| Crystal | Symmetry | Theory | Remark | Intrinsic resistivity at 300 K [micro-ohm cm] |
|---|---|---|---|---|
| cubic In₂Zn | Fm-3m, No. 225 | DFT (PBEsol) | doubtful | 8.0 |